{"formula": "bare TiN(100)", "case": "N atom (bonded to 2 C and Si, and to Ti of the surface) of intact adsorbed SiMe3(NMe2), coverage 0.86 per nm²", "xc": "r2SCAN ΔSCF on r2SCAN+rVV10 geometries", "remark": "not checked against measurements", "ΔBE_initial(N 1s) vs. N bonded to 2 C and Si in Me3SiNMe2(g), with Φ of the adsorbate-free surface added [eV]": 1.56}